DFT results

| Formula | Space group | Theory | Result |
|---|---|---|---|
| cubic Ba₂BiGaO₆ | Fm-3m | DFT (r2SCAN) | colour CIELAB (L*) 46; colour CIELAB (a*) 0.00; colour CIELAB (b*) 0.00; colour CIELAB (C*) 0.00 |
| Ba4Mn2PtO10 | Cmce | r2SCAN+U | field gradient Vzz (Mn) -1.15 ×10²¹ V/m²; field gradient's asymmetry (Mn) 0.81; quadrupole coupling size (Mn) 9.18 MHz; highest NQR line (Mn) 2.51 MHz |